DFT results

Q: What does r2SCAN on HSE06 geometries give for Ti on Hf's site next to a vacancy of O in monoclinic HfO2 (P21/c) (charge -2, spin 1, on the O site with 4 Hf at a mean 2.20 Å, about C1 symmetry)?
A: The spin population summed over all Hf atoms is 0.20 electrons, the spin population summed over all O atoms is 0.29 electrons and the spin population summed over all Ti atoms is 1.51 electrons.